DFT results

rev-vdW-DF2 gives Cl adlayer on the Si-terminated t-WSi2(112) surface (supercell area of 1.24 nm²) (remark: the surface itself rearranges) a work function (6.4 per nm²) of 5.46 eV, a mean Bader charge per adsorbate (6.4 per nm²) of -0.70 e, a work function (8.0 per nm²) of 5.82 eV, a mean Bader charge per adsorbate (8.0 per nm²) of -0.70 e, a work function (9.6 per nm²) of 5.59 eV and a mean Bader charge per adsorbate (9.6 per nm²) of -0.69 e.
r2SCAN-D4//PBE0-D3(BJ) gives the gas-phase reaction Mo(OtBu)4 → Mo(OtBu)3 + OtBu (remark: not checked against measurements; a ground state's spin is unsure) a bond dissociation enthalpy at 298 K of 316.3 kJ/mol.
HSE gives a regular Si-Si bond with added H near the interface of SiO2 on Si(001) (depth in a-SiO2 = 0.2 Å, relative to interface 2) (remark: one site in one model; a metastable level; the passivant doesn't stay bonded at the defect; the defect moves or rebonds away from this site; this method missed its lab check) a transition level above valence band of Si (+1/0) of 0.82 eV and a transition level above valence band of Si (0/-1) of 0.80 eV.
r²SCAN predicts that Ru on Al's site at the antiphase boundary on (112) in RuAl [Pm-3m] (with a shift of 1/2[11-1], after sliding sideways from the ideal structure) (remark: not checked against measurements; the guest's magnetic state differs between sites; may be too low, as whole planes slid) has a segregation energy (on the site nearest the fault plane, negative if bound) of -0.948 eV.
r²SCAN predicts that bromine substituting for oxygen in α-alumina [R-3c, #167] (spin magnetic moments of 1 and 0 μB in charge states 0 and -1, respectively) (remark: one charge is never the lowest (negative U); from an extrapolated curve; such barriers missed their lab check, and real ones can be far lower) has a Marcus capture barrier (electron capture at charge 0) of 0.18 eV.
DD-PBE0 + transition-state theory with r2SCAN prefactors predicts that interstitial H in amorphous In-Ga oxide (In:Ga = 1:5) (180-atom sample no. 4) (remark: a learned potential made the glass; the activation energy is too high, to judge by measurements) has a log10 of the defect's diffusivity in cm²/s (at 100 °C, Fermi level at the conduction band minimum, with trapping at charge -1) of -27.3, a log10 of the defect's diffusivity in cm²/s (at 200 °C, Fermi level at the conduction band minimum, with trapping at charge -1) of -21.7, a log10 of the defect's diffusivity in cm²/s (at 300 °C, Fermi level at the conduction band minimum, with trapping at charge -1) of -18.1 and a log10 of the defect's diffusivity in cm²/s (at 400 °C, Fermi level at the conduction band minimum, with trapping at charge -1) of -15.6.
HSE gives Sn on Ga's site with added F near the interface of amorphous Al2O3 on amorphous InGaZnO4 (2.5 Å into the amorphous InGaZnO4 from interface 1) (remark: one site in one model; includes a wider rearrangement of the stack; not checked against measurements) a binding energy (positive if bound) relative to interstitial F 6.3 Å into the amorphous InGaZnO4 (Fermi level at the VBM of amorphous InGaZnO4) of -2.10 eV, a binding energy (positive if bound) relative to interstitial F 6.3 Å into the amorphous InGaZnO4 (Fermi level at mid-gap of amorphous InGaZnO4) of 0.52 eV and a binding energy (positive if bound) relative to interstitial F 6.3 Å into the amorphous InGaZnO4 (Fermi level at the CBM of amorphous InGaZnO4) of 0.65 eV.
PBEsol + Boltzmann transport predicts that anti-rutile dititanium nitride (remark: the same calculation in r2SCAN missed its lab check) has a phonon-limited resistivity at 373 K (along a) of 42.4 μΩ cm, a phonon-limited resistivity at 373 K (along c) of 16.2 μΩ cm and a phonon-limited resistivity at 373 K (averaged over directions) of 27.5 μΩ cm.
ωB97X-D3(BJ) predicts that gaseous CF2 (name: difluorocarbene) has a zero-point energy of 0.191 eV.
LAK ΔSCF on r2SCAN geometries predicts that an O atom (bonded to 1 Al at 1.96 Å, 2 Hf at 2.12 to 2.16 Å and 1 Ti at 2.54 Å; 1.8 Å into the amorphous HfO2 from the electrode's outer plane) in a stack of amorphous HfO2 between Ti3AlC(001) electrodes (remark: atoms' shifts narrowly missed their lab check; one small model of the interface; the stack's own moments are left out; the shift's zero is unsure by a few tenths of an eV) has a core-level O 1s binding-energy shift (relative to the mean line 3 to 5.5 Å from the metal in the amorphous HfO2) of -0.31 eV.
RPBE//r2SCAN+rVV10 predicts that the reaction BuPO3H2 → PC4H11O2* + O* (BuPO3H2 = butylphosphonic acid) on Mo (110), bare (surface cell area 1.12 nm²) (remark: not checked against measurements) has a reaction energy (from the separated reactants to the adsorbed products, with the surface annealed) of -1.59 eV.
ωB97M-V//r2SCAN+rVV10 predicts that the reaction Si* + F* + HNMe2(g) → Si(NMe2)* + HF(g) at a top Si atom (originally bonded to 3 O and 1 F) on a-SiO2 surface, F surface density 4.1 nm⁻² (1.45 nm² supercell) (remark: not checked against measurements; a state may be metastable; one patch of a glass that a learned potential made) has a reaction energy of the ligand's uptake of 0.67 eV.
r2SCAN-D4//ωB97X-D3(BJ) gives the gas-phase dissociative ionization e⁻ + BCl3(py) → BCl3⁺ + pyridine + 2 e⁻ (py: pyridine) (remark: not checked against measurements) a thermochemical threshold energy at 0 K of 12.24 eV.
r²SCAN predicts that nickel in an interstitial position in CuAu-type In0.5Ga0.5As (ordered alloy, lowest-energy configuration along the migration path) (remark: a rival form or path lies close; not checked against measurements) has a relaxation volume (charge 0) of 7.2 Å³.
ωB97M-V/SMD//B3LYP-D4 gives the first intermediate in the aqueous cleavage of the Si-C bond of SiF-CH2 at a corner of the cage Si4(CH2)6, whose other corners bear H (a cluster model of SiC) by water (3 further explicit waters, in pure water, associative path; at this point: adduct) a Si-C Wiberg bond order (bond to the leaving group) of 0.70, an intrinsic atomic orbital charge on the central Si of 1.58 e, an intrinsic atomic orbital charge on the leaving C of -1.10 e and a Si-O Wiberg bond order (new bond) of 0.52.
LAK on r2SCAN geometries predicts that an O atom (bonded to 2 Ga and 1 Zn; to 1 Ga and 2 Zn without the defect; 2.89 Å from the defect) at interstitial H (charge -1; as a hydroxyl; nearest metals Zn at 2.6 Å, Zn at 2.6 Å, Zn at 2.6 Å, Zn at 2.7 Å and Zn at 2.7 Å) in a-GaZnO (Ga:Zn = 2:1) (remark: such values missed their lab check; a learned potential made the glass; metals trap two of the electrons, and in HSE06 such forms are almost never as stable as charge +1; includes a lasting rearrangement of the glass) has a quadrupole coupling C_Q of ¹⁷O of 4.82 MHz.
r2SCAN+rVV10//rev-vdW-DF2 predicts that adsorbed N atom on NH-precovered Ir(111), NH precoverage 5.8 × 10¹⁴ cm⁻² (supercell area of 1.03 nm²) (remark: the same calculation in rev-vdW-DF2 missed its lab check on clean surfaces) has a formation energy (against NH3(g) and H2(g)) of 1.22 eV and a change in adsorption energy from the clean surface (positive if weaker) of 0.70 eV.
harmonic transition-state theory on r2SCAN+rVV10//rev-vdW-DF2 predicts that the reaction Ti(N(CH3)2)2(NH)* → Ti(N(CH3)2)2* + NH* on N/Ti-terminated TiN(100) (remark: the same calculation in rev-vdW-DF2 missed its lab check on barriers) has a log10 of the forward rate constant in s⁻¹ (200 °C) of -14.9, a log10 of the forward rate constant in s⁻¹ (300 °C) of -10.1, a log10 of the forward rate constant in s⁻¹ (400 °C) of -6.7 and a log10 of the backward rate constant in s⁻¹ (300 °C, per site at unit coverages) of 6.6.
r2SCAN+rVV10 gives a gain peak (mostly the symmetric C-H stretch of CH3 bonded to Si) in the infrared difference spectrum (after less before, reacting groups only, field normal to the surface, 20 cm-1 line width) of the step C-H* + SiMe3(NMe2) → C-SiMe3* + HNMe2 on H/diamond(111) (one H on each outermost C) (0.9 nm² surface cell) (remark: not checked against measurements; the product may have lower forms) an infrared intensity gained (per cell, as that of one line of the same height) of 17 km/mol.
GGA-PBEsol gives interstitial vanadium (V, which isn't a vacancy) in HfO2 [Pca21] (in the lowest form on its migration path) (remark: depends on the cell's size; not checked against measurements) a relaxation volume (charge +2, Fermi level at the valence band top) of 16.2 Å³ and a relaxation volume (charge +2, Fermi level at the conduction band bottom) of 19.9 Å³.
LDA gives calcium- and hafnium-codoped wurtzite AlN, with 16.7% and 16.7% of cation sites occupied, respectively ((0001) film, ε_xx = ε_yy = 0%, single SQS cell (Al32Ca8Hf8N48)) (remark: not checked against measurements) a lattice constant a of 3.277 Å and a lattice constant c of 5.083 Å.
r2SCAN+rVV10//rev-vdW-DF2 gives an adlayer of TiCp on Al-terminated Al3Ti(110) (supercell area of 1.4 nm²) (remark: not checked against measurements; may include the slab's own magnetism) a mean formation energy per adsorbate (2.9 per nm², against Ti(s), CH4(g) and H2(g)) of 4.45 eV.
PBEsol on rescaled r2SCAN geometries (VASP) predicts that S on Si's site at the double Shockley stacking fault (6,2) on (0001) in SiC [P63mc] (4H polytype, Zhdanov numbers counted towards the Si face, charge 0, relative to its cubic site in the bulk) (remark: not checked against measurements; a lower structure may be missing) has a site energy (0.9 Å from the fault's middle towards the anion face, in cubic stacking) of -0.158 eV, a site energy (1.6 Å from the fault's middle towards the cation face, in cubic stacking) of -0.165 eV and a site energy (4.1 Å from the fault's middle towards the cation face, in cubic stacking) of -0.156 eV.
RPBE//rev-vdW-DF2 predicts that the decomposition of surface-bound NHNH to 2 surface-bound NH fragments on the Ni(111) facet has an activation barrier from the adsorbed reactant of 0.56 eV and an energy of the transition state relative to the gas-phase reactant of -0.41 eV.